DFT results

ωB97X-D3(BJ) run on gaseous Ga(allyl)Me2, name: (allyl)dimethylgallium finished: minimum Ga–C distance between central atom and ligand = 1.968 Å, maximum centre-to-ligand Ga–C distance = 3.084 Å, C–Ga–C angle = 123 °, smallest C-Ga-allyl angle = 109 degrees, largest C-Ga-allyl angle = 115 degrees
HSE06 on r2SCAN geometries run on amorphous gallium zinc oxide with an atomic Ga:Zn ratio of 1:1, Zn atom (bonded to 4 O at 1.93 to 2.00 Å), defect-free, quenched sample 1 (remark: such values missed their lab check; a learned potential made the glass; the sign means little, as η is near 1) finished: ⁶⁷Zn quadrupolar coupling constant C_Q = 7.6 MHz
PBE0-D3(BJ) run on gaseous PMe2(OMe) finished: shortest P–C bond distance between the central atom and a ligand = 1.825 Å, d_max(P-C), center to ligand = 1.835 Å, interatomic distance between the central phosphorus atom and the oxygen atom of the ligand = 1.656 Å, q_IAO of the central P = 0.81 e, Q_Bader of the central P = 1.82 e
ωB97M-V//ωB97X-D3(BJ) run on gas-phase fragmentation of the MoOBr⁻ anion to O⁻ and neutral MoBr (remark: not checked against measurements; unsure, as CCSD(T) disagrees; a ground state's spin is unsure) finished: energy change on dissociation at 0 K = 6.08 eV
DFT (r2SCAN) run on Cl interstitial in a stack of monoclinic ZrO₂(010) between two TiN(001) electrodes with 5.5 more O per nm², 2.3 Å from the electrode's outer plane at interface 1, 9.2×10¹³ per cm² (remark: one site in one model; not checked against measurements) finished: formation energy with EF at the electrode Fermi level, relative to Cl₂ molecules = 0.24 eV
ωB97X-D3(BJ) run on an intermediate of the gas-phase ligand exchange ScBr3 + AlCl3 → ScBr2Cl + AlBrCl2, singlet, with both the old and the new bonds finished: r_Al–Br (bond formed during the reaction) = 2.40 Å, bond order (Mayer) of the Al–Br bond formed on going from reactants to products = 0.70
DFT (r2SCAN) run on amorphous Ga-Zn oxide (Ga:Zn = 2:1), O atom (bonded to 2 Ga and 2 Zn; 2.91 Å from the defect) at an O vacancy holding two H (charge 0; as two H on metals; the missing O was bonded to 3 Ga; nearest metals Ga at 1.6 Å, Ga at 2.2 Å, Ga at 3.1 Å, Zn at 3.2 Å and Ga at 3.3 Å) (remark: not checked against measurements; a learned potential made the glass; with the core hole its sign may differ) finished: initial-state ΔBE(O 1s) vs. the O mean in the defect-free film = 0.40 eV, O 1s BE shift (initial state only, same atom, defective minus pristine) = 0.54 eV
ωB97M-V//PBE0-D3(BJ) run on gas-phase reaction Pd(EtCp)2 → Pd(EtCp) + EtCp (remark: not checked against measurements; a ground state's spin is unsure) finished: bond strength as the dissociation enthalpy at T = 298 K = 233.1 kJ mol⁻¹, ΔG_rxn at 298 K and 1 bar = 173 kJ mol⁻¹, ΔG_rxn at 500 K and 1 bar = 131 kJ mol⁻¹, ΔG_rxn at 700 K and 1 bar = 89 kJ mol⁻¹